hydroxylated hexagonal La₂O₃(0001) (10.0 OH/nm²), surface O atom (bonded to 2 H and La; donating an H bond to O; 0.1 Å above the adsorbate-free surface's top heavy atom) beside intact adsorbed acetylacetone (enol), adsorbate coverage of 0.83 per nm² by HSE06 ΔSCF on r2SCAN+rVV10 geometries (remark: its lab check passed, but had no case like this; one of several forms of this termination; the surface is metastable, as it has a lower form; the substrate's O line converged slowly; at best metastable, as a reacted form is lower; a bond of the surface opens; a little less sure, as it converged slowly) → E_B(O 1s) − E_B(substrate O 1s) 4.95 eV
amorphous gallium zinc oxide with an atomic Ga:Zn ratio of 1:1, O atom (neighbours Ga at 1.87 Å (which has 3 O), Zn at 1.91 Å (4 O), Zn at 1.96 Å (4 O); 2.74 Å from the defect) at an O vacancy holding one H (charge -1; as H on metal; the missing O was bonded to 2 Ga and 1 Zn; nearest metals Zn at 1.7 Å, Ga at 1.7 Å, Ga at 2.1 Å, Zn at 3.4 Å and Ga at 3.5 Å) by LAK ΔSCF on r2SCAN geometries (remark: not checked against measurements; a learned potential made the glass; metals trap two of the electrons; without the cell's charged background, about 0.2 eV higher per unit of positive charge) → O 1s chemical shift in binding energy, referenced to the average of all O sites in the defect-free film -0.83 eV
hydroxylated rutile SnO₂(110) with 4.7 terminal and 4.7 bridging OH per nm², O atom (in CH4GaO; bonded to H and Ga; accepting an H bond from O, donating an H bond to O) of the adsorbed product of the step O-GaMe2* + H2O → O-GaMe(OH)* + CH4 (earlier: GaMe3 binds at O-H and loses Me as CH4), adsorbate coverage of 0.78 per nm² by r2SCAN ΔSCF on r2SCAN+rVV10 geometries (remark: not checked against measurements; the product may have lower forms) → shift in O 1s core ionisation energy relative to oxygen attached to 2 H in H₂O gas -3.27 eV, ΔBE_initial(O 1s) vs. O bonded to 2 H in H₂O(g) -0.13 eV, electronic relaxation part of the oxygen 1s XPS shift, referenced to O attached to 2 H in H₂O vapour -3.14 eV
amorphous HfO₂ film on amorphous In₂O₃, O atom (bonded to 3 Hf at 2.06 to 2.40 Å; 1.9 Å from the defect's centre; 1.6 Å into the amorphous HfO2 from the interface) at an O vacancy (charge +2; at the interface) in a stack by HSE06 ΔSCF (remark: atoms' shifts narrowly missed their lab check; one small model of the interface; includes a wider rearrangement of the stack) → change in the same atom's O 1s binding energy on introducing the defect 0.84 eV
α-cristobalite SiO₂(101) slab with single (Q3) silanols at a coverage of 4.9 nm⁻², O atom (in C4H10GaO3; bonded to C and O) of the adsorbed product of the step O-GaEt2* + O3 → O-GaEt(CH2CH2-OOOH)* (earlier: GaEt3 binds at O-H and loses Et as C2H6), adsorbate coverage of 0.61 per nm² by PBEsol ΔSCF on r2SCAN+rVV10 geometries (remark: not checked against measurements; the product may have lower forms; less sure, as electrons probably drifted into a level that the hole pulls down) → O 1s core-level shift with respect to O bound to another O in gaseous O₃ -2.99 eV
rutile TiO₂, O vacancy neighboring a F-on-O substitution (V_O–F_O), charge +3, atom: O with 3 Ti at 1.76 to 2.03 Å, 2.8 Å from the defect by PBEsol ΔSCF on r2SCAN geometries (remark: such values missed their lab check) → O 1s core-level shift relative to the perfect crystal 0.60 eV
amorphous HfO2 on monolayer WS2, O atom (bonded to 3 Hf at 2.02 to 2.07 Å; 5.0 Å from the defect's centre; 4.8 Å into the amorphous HfO2 from the other interface) at an O vacancy (charge 0; 4.2 Å into the amorphous HfO2 from the interface) in a stack by r2SCAN ΔSCF on HSE06+D3(BJ) geometries (remark: atoms' shifts narrowly missed their lab check; one small model of the interface) → change in the same atom's O 1s binding energy on introducing the defect 0.01 eV
amorphous indium gallium oxide with an atomic In:Ga ratio of 1:2, O atom (neighbours Ga at 2.02 Å (which has 4 O), In at 2.10 Å (5 O), Ga at 2.20 Å (5 O), In at 2.23 Å (5 O); 2.4 Å from the defect) at an O vacancy (charge 0; the missing O was bonded to 3 In and 1 Ga; nearest metals Ga at 1.8 Å, In at 2.0 Å, In at 2.0 Å, In at 2.8 Å and In at 3.6 Å) by LAK ΔSCF on r2SCAN geometries (remark: not checked against measurements; a learned potential made the glass) → O 1s chemical shift in binding energy, referenced to the average of all O sites in the defect-free film 0.18 eV
(0001) face of ruthenium with 25% of its hcp hollows filled by oxygen in a 2×2 superstructure, O atom (bonded to S, and to Ru of the surface) of intact adsorbed SO2, adsorbate coverage of 0.99 per nm² by RPBE ΔSCF on r2SCAN+rVV10 geometries (remark: not checked against measurements) → ΔBE(O 1s) vs. O bonded to S in SO₂(g) (adsorbate-free surface work function Φ added) -4.37 eV
(110) silicon with HfO₂ over an interlayer of SiO₂, O atom (bonded to 2 Si at 1.60 Å with an angle of 153°; 2.3 Å from the defect's centre; 1.9 Å into the amorphous SiO2 from the SiO2/HfO2 interface nearest the channel's lower face) at interstitial H (charge -1; 0.6 Å into the amorphous SiO2 from the SiO2/HfO2 interface nearest the channel's lower face) in a stack by PBEsol ΔSCF on HSE06 geometries (remark: atoms' shifts narrowly missed their lab check; one small model of the interface) → O 1s core-level shift relative to the mean binding energy inside the defect-free amorphous SiO₂ on the channel's upper face -0.49 eV, initial-state (ground-state) contribution to the O 1s CLS vs. the mean line in defect-free amorphous SiO₂ on the upper face of the channel -0.65 eV, screening contribution to the O 1s CLS vs. the mean line in defect-free amorphous SiO₂ on the upper face of the channel 0.16 eV
amorphous oxide with a metal composition of In:Ga:Zn = 1:2:1, O atom (neighbours Ga at 1.85 Å (which has 4 O), Ga at 1.94 Å (5 O), In at 2.20 Å (6 O)), defect-free quenched configuration #6 by LAK ΔSCF on r2SCAN geometries (remark: not checked against measurements; a learned potential made the glass) → O 1s chemical shift in binding energy, referenced to the average of all O sites in the defect-free film -0.26 eV
low-density non-crystalline InGaZnO₄ (mass density 4.75 g/cm³), O atom (neighbours Ga at 2.01 Å (which has 4 O), Zn at 2.05 Å (4 O), Zn at 2.06 Å (4 O), In at 2.23 Å (6 O); 2.28 Å from the defect) at an O vacancy (charge +2; the missing O was bonded to 2 Ga and 2 Zn; nearest metals Ga at 1.7 Å, Zn at 2.1 Å, Ga at 2.5 Å, Zn at 2.7 Å and Ga at 3.1 Å) by r2SCAN ΔSCF (remark: not checked against measurements; a learned potential made the glass; includes a lasting rearrangement of the glass; without the cell's charged background, about 0.2 eV higher per unit of positive charge) → O 1s chemical shift in binding energy, referenced to the average of all O sites in the defect-free film 0.48 eV